DFT results

amorphous HfO2 with 6.7 OH per nm², tetrakis(dimethylamido)hafnium adsorbed on a full inhibitor layer of butyl(dimethylamino)dimethylsilane (bound by SiMe2(nBu)(NMe2) + H* → SiC6H15* + C2H7N; 2.5 per nm²), 1.19 nm² cell by rev-vdW-DF2//r²SCAN+rVV10 (remark: not checked against measurements; one patch of a glass that a learned potential made) => adsorption energy for molecular (undissociated) adsorption, negative if favorable -0.70 eV
clean ruthenium (0001) surface, reaction Ru(acac)2(CO)2 → Ru(acac)2(CO)* + CO* (Ru(acac)2(CO)2 = bis(acetylacetonato)dicarbonylruthenium) at a full inhibitor layer of bis(dimethylamino)dimethylsilane (bound by SiMe2(NMe2)2 → SiC6H17N2* + ½ H2; 1.9 per nm²), 1.57 nm² of surface per supercell by rev-vdW-DF2//r²SCAN+rVV10 (remark: not checked against measurements; the inhibitors move aside, over an unknown barrier) => reaction energy with the products still adsorbed, referenced to the separated reactants -0.12 eV
bare W(110), reaction [C4H7O]* + Mo(cht)(CO)3 → [C4H7O]Mo(cht)(CO)2* + CO (Mo(cht)(CO)3 = tricarbonyl(cycloheptatriene)molybdenum) at a full inhibitor layer of butanal (bound by butanal → C4H7O* + ½ H2; 4.0 per nm²), less one molecule per cell,, 1.48 nm² cell, gas at 10 Pa by transition-state theory on r²SCAN+rVV10 (remark: not checked against measurements; a spectator ligand has slipped on or left its metal; an unconfirmed saddle; the separated products may be too high; with estimated vibrations) => log10 of the net rate per site in s⁻¹ at 150 °C, for this reaction in the absence of competing ones -12.7, log10 of the net rate per site in s⁻¹ at 250 °C, for this reaction in the absence of competing ones -7.8, log10 of the net rate per site in s⁻¹ at 350 °C, for this reaction in the absence of competing ones -4.4
TiN (100), bare, reaction Mo(cht)(CO)3 → C10H7MoO3* + H* (by C-H scission, on the surface's metal atoms; Mo(cht)(CO)3 = tricarbonyl(cycloheptatriene)molybdenum) at a full inhibitor layer of pyridine (bound by pyridine → C5H4N* + ½ H2; 4.5 per nm²), less one molecule per cell,, 1.78 nm² of surface per supercell by optB88-vdW//r²SCAN+rVV10 (remark: not checked against measurements; a product has no bond to the surface, and might desorb) => reaction energy with the products still adsorbed, referenced to the separated reactants 0.31 eV